Task: estimate the CCSD(T)//ωB97X-D3(BJ) result for the reaction TaFCl(g) → TaF(g) + Cl(g) (remark: not checked against measurements; a ground state's spin is unsure; spin-contaminated).
Answer: D_0 4.85 eV

Task: estimate the B2GP-PLYP-D3(BJ)//ωB97X-D3(BJ) result for the gas-phase dissociation Si(nPr)Cl → Si(nPr) + Cl (remark: not checked against measurements).
Answer: D_0 4.47 eV

Q: What does B2GP-PLYP-D3(BJ)//ωB97X-D3(BJ) give for the gas-phase dissociation Nb(NtBu)(OH) → Nb(OH) + NtBu (remark: not checked against measurements; a ground state's spin is unsure)?
A: The D_0 is 5.71 eV.

Task: estimate the PBE0-D3(BJ)//ωB97X-D3(BJ) result for the gas-phase dissociation Si(OMe)3(StBu) → Si(OMe)3 + StBu (remark: not checked against measurements).
Answer: D_0 3.94 eV

Task: estimate the ωB97M-V//ωB97X-D3(BJ) result for the gas-phase dissociation Ti(NEtMe)4 → Ti(NEtMe)3 + NEtMe (remark: not checked against measurements).
Answer: D_0 3.24 eV

Q: What does CCSD(T)//ωB97X-D3(BJ) give for the reaction BH(AsH3)(g) → B(AsH3)(g) + H(g) (remark: not checked against measurements; a ground state's spin is unsure; a species has a lower, rearranged form; the neutral has a lower form)?
A: The D_0 is 3.50 eV.

Q: What does CCSD(T)//ωB97X-D3(BJ) give for the gas-phase dissociation OSiMe3 → Si(O)Me2 + CH3 (parent molecule: trimethylsiloxyl radical) (remark: not checked against measurements)?
A: The D_0 is 1.01 eV.

Task: estimate the r²SCAN-D4//ωB97X-D3(BJ) result for the gas-phase dissociation MoO2Cl(OiPr) → MoO2(OiPr) + Cl (remark: not checked against measurements).
Answer: D_0 4.47 eV

Task: estimate the r²SCAN-D4//ωB97X-D3(BJ) result for the gas-phase dissociation Ga(O)Me → GaMe + O (remark: not checked against measurements).
Answer: D_0 4.59 eV

Task: estimate the ωB97M-V//ωB97X-D3(BJ) result for the reaction SiHClBr(g) → SiClBr(g) + H(g) (remark: not checked against measurements).
Answer: D_0 1.87 eV

Q: What does ωB97M-V//ωB97X-D3(BJ) give for the reaction SiOF(g) → SiF(g) + O(g) (remark: not checked against measurements)?
A: The D_0 is 5.60 eV.

Q: What does B2GP-PLYP-D3(BJ)//ωB97X-D3(BJ) give for the gas-phase dissociation VEtCl3 → VEtCl2 + Cl (remark: not checked against measurements; spin-contaminated)?
A: The D_0 is 3.33 eV.